Calculated properties

* Cd$_2$In$_2$Te$_5$ [P2$_1$, monoclinic]: DD-r²SCANH with spin-orbit coupling calculated E$_g$ 1.60 eV
* NaLiBa$_3$Ca$_5$B$_6$N$_{12}$ [Cm, monoclinic]: r²SCAN magnetization M 0.00 μB/atom
* CsYTe$_2$ [P6$_3$/mmc, hexagonal]: r²SCAN+rVV10 magnetization M 0.00 μB/atom
* AgMg$_3$Pd(PO$_4$)$_3$ [C2/c, monoclinic]: r²SCAN+rVV10 E$_f$ -2.41 eV per atom
* Ca$_3$Sn$_2$O$_7$(031) surface [Amm2, orthorhombic]: r²SCAN (remark: may be polar) specific surface energy 1.31 J/m²
* W2P [P4/nmm]: DFT-LDA magnetization M 0.00 μB/atom
* MoP$_2$O$_6$ [C2/c, monoclinic]: r²SCAN+U average volume per atom 14.5 A^3/atom
* PtMo$_2$O$_8$ [P2/c, monoclinic], nitrogen on the oxygen site (NO): the study of a defect (r²SCAN+rVV10, against HSE06's band edges) mid-gap defect formation energy in the most favourable chemical-potential limit 2.90 eV
* CsBa20O20 [P1]: r²SCAN+rVV10 mass density 5.94 g/cm³, energy relative to competing phases 39 meV/atom, E$_{coh}$ per atom 5.22 eV per atom
* inverse spinel Cd$_2$SnO$_4$ [Imma, orthorhombic]: r²SCAN STH binding energy 0.34 eV, hole polaron level above the VBM 0.86 eV
* Ag$_6$Ti$_2$SnS$_9$ [R3, rhombohedral]: r²SCAN magnetization M 0.00 μB/atom
* In$_2$Ge$_2$O$_7$ [C2/m, monoclinic], no spin: r²SCAN calculated min. direct gap 2.72 eV
* MnTi3Te6 [R-3], (11-23) surface: r²SCAN E$_{vac}$ − E$_F$ 4.83 eV
* BaKNb5O9 [P4mm, tetragonal]: r²SCAN average volume per atom 13.2 A^3/atom
* K2La2AlNb2O10 [I4/mmm]: r²SCAN incompressibility 116 GPa
* Fe$_3$AlSi$_2$ [P4/mmm, tetragonal]: r²SCAN mass density 6.43 g/cm³, E$_{coh}$ per atom 4.75 eV per atom, total DOS at the Fermi energy 0.234 per eV per atom
* WNi$_6$Sn [Pmmn, orthorhombic]: r²SCAN mass density 11.27 g/cm³, energy relative to competing phases 24 meV/atom, E$_{coh}$ per atom 4.97 eV per atom, total DOS at the Fermi energy 0.58 per eV per atom
* Ba2Ta7O8S2 [I4/mmm]: r²SCAN weighted surface energy of the Wulff shape 0.60 J/m², surface area fraction of the dominant form on the equilibrium crystal shape 71 %, flatness of the minimum-surface-energy crystal shape 4.8, elongation of the Wulff polyhedron 1, Wulff shape sphericity Ψ 0.61, energy of formation for a particle 5 nanometres in size -2.265 eV per atom
* CsTbTeCl$_2$(101) surface [Pnma, orthorhombic], against: Si: band alignment (HSE06, as a correction to r²SCAN+rVV10) (remark: 4f levels left out) HSE06 conduction-band discontinuity ΔE$_C$ at the lowest-energy face with respect to silicon 2.00 eV, hole barrier height from Si (HSE06, most stable facet) -0.54 eV, minimum band offset relative to silicon (HSE06) -0.54 eV
* Mo$_3$Ge$_2$Si$_4$(131) surface [Fmmm, orthorhombic]: r²SCAN E$_{vac}$ − E$_F$ 5.02 eV
* InAl(BO$_3$)$_2$ [R$\bar{3}$, rhombohedral]: r²SCAN E$_f$ -2.63 eV per atom
* B2O5Tl2Zn [C2, monoclinic]: r²SCAN E$_f$ -1.87 eV per atom
* NaTaNb$_{12}$O$_{33}$ [Amm2, orthorhombic]: r²SCAN average volume per atom 14.8 A^3/atom
* VRu4Ge3 [Im-3m]: r²SCAN modulus of rigidity (G) 99 GPa, Young modulus 263 GPa